Calculations on an N atom (in C11H24N3Zr; bonded to 2 C and Zr; N-C 1.45 Å, N-Zr 2.11 Å) of reacted ZrCp(NMe2)3 (turned into C11H24N3Zr (with H from the slab, on O)) on β-Si3N4(0001) with 6.0 OH and 6.0 NH per nm² (coverage 0.67 per nm²) with r2SCAN ΔSCF on r2SCAN+rVV10 geometries (remark: its lab check passed, but had no case like this; the surface is metastable, as it has a lower form; other products may be lower) yield a N 1s core-level binding energy (CLBE, from the surface's pre-adsorption vacuum level, aligned to one measured peak) of 402.59 eV, a N 1s chemical shift referenced to the substrate's own N 1s line of -0.24 eV, a N 1s core-level shift excluding final-state screening, relative to the same line of the substrate of -0.51 eV and a final-state term of ΔEB(N 1s) relative to the substrate peak of 0.27 eV.
With HSE06 ΔSCF on r2SCAN+rVV10 geometries, we obtain for an N atom (bonded to 2 C and Al, and to Hf of the surface) of intact adsorbed Al(NMe2)3 on amorphous HfO2 with 6.7 OH per nm² (coverage 0.84 per nm²) (remark: its lab check passed, but had no case like this; one small patch, and a learned potential made the glass; at best metastable, as a reacted form is lower) a N 1s core-level binding energy (CLBE, from the surface's pre-adsorption vacuum level, aligned to one measured peak) of 402.97 eV.